Calculated properties

r2SCAN gives nitrogen on oxygen's site with extra fluorine near the interface of amorphous SiO2 on amorphous InGaZnO4, model 2 (within non-crystalline InGaZnO4, 1.5 Å from interface no. 1) (remark: one site in one model; includes a wider rearrangement of the stack; not checked against measurements) a passivation reaction energy (negative if exothermic) exchanging atoms with F2 molecules (Fermi level at mid-gap of amorphous InGaZnO4) of -2.80 eV and a passivation reaction energy (negative if exothermic) from HF, releasing 1/2 H2 (Fermi level at mid-gap of amorphous InGaZnO4) of 0.02 eV.